DFT results

formula & symmetry & method & shear modulus of elasticity [GPa] & Young's modulus of elasticity [GPa] & Poisson's ratio ν & crystal density [g cm⁻³] & bulk modulus (K) [GPa] & universal elastic anisotropy (A_U) \\
\hline
Y6FeGe2 & P-62m & DFT (r2SCAN) & 38.3 & 95.5 & 0.25 & 5.28 & 62.5 & 0.54 \\
MnGa2SbO8 & Cmmm & r²SCAN+U & 102 & 264 & 0.29 & 5.99 & 205 & 1.5 \\